Computed values

According to r2SCAN, Fe4MoNb3Ti4 in No. 10 has a Mo–neighbour distance averaged over the 6 closest atoms of 2.527 Å and a Nb–neighbour distance averaged over the 6 closest atoms of 2.549 Å.

According to r2SCAN+D3(BJ), W2MoTaSe8 in No. 25 has a Mo–neighbour distance averaged over the 6 closest atoms of 2.537 Å.

According to r2SCAN, Mo2Ti3C5 in No. 12 has a Mo–neighbour distance averaged over the 6 closest atoms of 2.174 Å.